DFT results

r2SCAN+U run on tetragonal Mg14NiVO16 (space group #123), 600 K finished: lattice thermal conductivity along the a axis within a single 100 nm grain = 8.6 W/m·K, lattice thermal conductivity along the b axis within a single 100 nm grain = 8.6 W/m·K, c-axis lattice thermal conductivity of a single 100 nm grain = 9.6 W/m·K
r2SCAN+U run on rhombohedral ZnMn3O7 (space group #148), 600 K finished: lattice thermal conductivity along the a axis within a single 100 nm grain = 9.3 W/m·K, lattice thermal conductivity along the b axis within a single 100 nm grain = 9.3 W/m·K, c-axis lattice thermal conductivity of a single 100 nm grain = 2.4 W/m·K
r2SCAN+U run on monoclinic Sm2MnTiO6 (space group #14), 600 K finished: lattice thermal conductivity along the a axis within a single 100 nm grain = 1.9 W/m·K, lattice thermal conductivity along the b axis within a single 100 nm grain = 1.8 W/m·K, c-axis lattice thermal conductivity of a single 100 nm grain = 1.8 W/m·K
r2SCAN+U run on rhombohedral Ba2La2CoTe2O12 (space group #148), 600 K finished: lattice thermal conductivity along the a axis within a single 100 nm grain = 1.4 W/m·K, lattice thermal conductivity along the b axis within a single 100 nm grain = 1.4 W/m·K, c-axis lattice thermal conductivity of a single 100 nm grain = 1.1 W/m·K
DFT-r2SCAN run on wollastonite (CaSiO3) (space group P-1), at 600 K finished: lattice thermal conductivity along the a axis within a single 100 nm grain = 2.0 W/m·K, lattice thermal conductivity along the b axis within a single 100 nm grain = 3.1 W/m·K, c-axis lattice thermal conductivity of a single 100 nm grain = 1.9 W/m·K
DFT-r2SCAN run on AgHf2TeO8 (space group Cmmm), at 600 K finished: lattice thermal conductivity along the a axis within a single 100 nm grain = 5.0 W/m·K, lattice thermal conductivity along the b axis within a single 100 nm grain = 5.2 W/m·K, c-axis lattice thermal conductivity of a single 100 nm grain = 4.7 W/m·K
DFT-r2SCAN run on Ba4AlSbO8 (space group Cmmm), at 300 K finished: lattice thermal conductivity along the a axis within a single 100 nm grain = 3.7 W/m·K, lattice thermal conductivity along the b axis within a single 100 nm grain = 2.4 W/m·K, c-axis lattice thermal conductivity of a single 100 nm grain = 3.6 W/m·K
DFT-r2SCAN run on monoclinic BaUO2(PO4)F (space group #14), 300 K finished: lattice thermal conductivity along the a axis within a single 100 nm grain = 0.94 W/m·K, lattice thermal conductivity along the b axis within a single 100 nm grain = 0.94 W/m·K, c-axis lattice thermal conductivity of a single 100 nm grain = 0.57 W/m·K